[r²SCAN+rVV10] ordered Cs0.5Na0.5SnI3 (R3, rhombohedral): ΔEf = -0.9 eV/atom
[DFT (r2SCAN)] TaRhB2 (Pnma, orthorhombic): ΔEf = -0.6 eV/atom
[r²SCAN+rVV10] Rb2GeBr5Cl (I4mm, tetragonal): ΔEf = -1.3 eV/atom
[DFT (r2SCAN)] Sc2Co3In9 (Cmcm): ΔEf = -0.1 eV/atom
[DFT (r2SCAN)] Zr4Cu2S (C2/m): ΔEf = -0.6 eV/atom
[DFT (r2SCAN)] Ca2Au7Ge2 (C2/m): ΔEf = -0.4 eV/atom
[DFT (r2SCAN)] Sr6RhAu2 (P21/c): ΔEf = -0.5 eV/atom
[DFT (r2SCAN)] ScPd6Te (P4/mmm): ΔEf = -0.5 eV/atom
[DFT (r2SCAN)] ZnV2O6 (P-1, triclinic): ΔEf = -2.3 eV/atom
[DFT (r2SCAN)] BiCuMg30O32 (P4/mmm, tetragonal): ΔEf = -2.8 eV/atom
[DFT (r2SCAN)] In5Ga7 (P1, triclinic): ΔEf = 0.1 eV/atom
[r²SCAN+U] RaYCuCoO5 (P4/nmm, tetragonal): ΔEf = -2.3 eV/atom
[DFT (r2SCAN)] ScCo4Pd (F-43m, cubic): ΔEf = -0.2 eV/atom
[DFT (r2SCAN)] TaIrZn (Cmcm, orthorhombic): ΔEf = -0.5 eV/atom
[DFT (r2SCAN)] TlHP2O7 (P21/c): ΔEf = -1.8 eV/atom
[DFT (r2SCAN)] SrIrO3 (C2/c, monoclinic): ΔEf = -1.8 eV/atom